Simulation summary

CsKO (R3m)
functional: HSEsol
computed electronic band gap: 1.85 eV

Na3AuSe2 (R-3c)
functional: evGW@r2SCAN
computed smallest valence-to-conduction band gap at the same k-point: 4.578 eV

S1 Sn1 Y2 (R-3m)
functional: HSEsol
lowest optical-branch frequency at the BZ center (negative for an imaginary mode): 101.5 cm⁻¹

Hf1 Nb1 O8 Sr1 V1 (Cm)
functional: HSE06+BSE
binding energy E_bind of the lowest momentum-direct exciton: 1.699 eV
energy of the lowest optically active exciton: 3.752 eV
RI at 589 nm (incl. excitons): 1.986